According to PET-MAD, by classical dynamics, Mg2Ru5Sn3 (C2/m) (element: Mg, temperature: 1200, vacancies: 2) (remark: an upper limit) has a log₁₀ D*(Mg) (value or upper bound, 1200 K, 2% Mg vacancies, uMLIP MD) of -7.98 cm²/s.